Calculated properties

| Formula | Symmetry | System | Theory | Result |
|---|---|---|---|---|
| MnRhSi | Pnma | - | vdW-DF2 | DOS near EF (about ±0.4 eV) 0.664 states/eV per atom; spin polarisation near the Fermi level -24.38 %; largest atomic spin magnetic moment 3.014 μ_B |
| L12 AuCu3 | Pm-3m | Mg substituting for Cu, 8.33% Mg | DFT (PBEsol) | DOS near EF (about ±0.4 eV) 0.286 states/eV per atom |